1. Zn19Ta14Te18S4 (P-4m2): r2SCAN meta-GGA cell volume per atom 25.9 Å³/atom
2. diphosphorus trisulfide (P₂S₃) (P2/c), temperature: 300: r²SCAN+rVV10 vdW-corrected r2SCAN phonon thermal conductivity κph in the direction of best heat conduction at 300 K 8.1 W m-1 K-1, lattice contribution to the thermal conductivity at 300 K (directional average, single isotope per element, r2SCAN + BTE) 4.15 W m-1 K-1, 4-phonon to total scattering rate ratio for heat-carrying modes (phonon BTE, r2SCAN, 300 K) 7.0 %, phonon mean-free-path at a normalised accumulated thermal conductivity of 0.5 at 300 K (Peierls–Boltzmann equation, r²SCAN) 14.5 nm, lattice thermal conductivity κa at 300 K from r2SCAN BTE calculations 8.15 W m-1 K-1, lattice contribution to the thermal conductivity along b at 300 K (Boltzmann transport, r2SCAN meta-GGA) 3.56 W m-1 K-1
3. Ti4NbN4 (Cm): r2SCAN meta-GGA r2SCAN pairing gap variation over the Fermi surface, with spin-orbit correction if any 49 %, intrinsic London penetration depth from r²SCAN, with any correction for spin-orbit coupling 71 nm, coherence length ξ of the defect-free superconductor from r2SCAN, with any correction for spin-orbit interaction 83 nm, λ × mean-squared phonon energy from r2SCAN (SOC correction included, if any) 928 meV², logarithmically averaged phonon energy ħω_log 32.2 meV
4. 2H-aluminum phosphide, (11-20) surface plane: r2SCAN meta-GGA surface energy σ 0.94 J m-2